Simulation summary

formula & space group & theory & strongest IR peak position [cm-1] & IIR of the strongest band [km/mol] & infrared intensity sum [km/mol] & highest polar LO phonon frequency [cm-1] \\
\hline
Sr2CaF6 & Immm & DFT-r2SCAN & 217 & 624 & 2093 & 421 \\